Computed values

monoclinic Ga$_{2}$O$_{3}$, As$_\text{O}$ defect, 3-coordinate O site, mean O–Ga bond length 1.91 Å, spin-only moments 0 μB (charge +3) and 1 μB (charge +2), charge +3 in a higher-lying local minimum by DD-r2SCAN + one-dimensional multiphonon theory with HSE06 coupling (remark: it has rearranged away from the named sites; a lower electronic state was found; one charge is never the lowest (negative U); the carrier changes its orbital on the way; from an extrapolated curve; near or past the s-wave limit, so it only shows fast capture; such values missed their lab check badly, and real capture can be far faster) => direct multiphonon capture cross-section at 300 K (electron capture at charge +3) 1.2e-13 cm²